| compound | method | remark | result |
|---|---|---|---|
| crystalline Sc on amorphous HfO2 with 2 O/nm² between them | DFT (r2SCAN) | a learned potential made the glass; this method failed its lab check | effective metal work function 3.446 eV |
| In₀.₁₈₇₅Al₀.₈₁₂₅As₀.₈₁₂₅P₀.₁₈₇₅/AlAs heterojunction, (110) orientation, at the in-plane lattice constant of GaAs | HSE06 with spin–orbit coupling | - | E_c(second layer) - E_c(first layer) -0.018 eV; E_v(first layer) - E_v(second layer) 0.113 eV; theoretical band gap of the first layer 1.874 eV; theoretical band gap of the second layer 1.969 eV |
| In0.125Al0.875As0.9375Sb0.0625/In0.6875Al0.3125As0.125P0.875 on GaAs(001) | HSE06 with spin–orbit coupling | - | E_c(second layer) - E_c(first layer) 0.070 eV; E_v(first layer) - E_v(second layer) 0.192 eV; theoretical band gap of the first layer 1.703 eV; theoretical band gap of the second layer 1.965 eV |
| BAs(110) [F4̄3m]/OsSi(110) [P2₁3] | r2SCAN+rVV10 | - | interfacial work of separation 2.50 J/m2; shortest distance across the interface 1.99 Å; interface dipole -0.78 eV |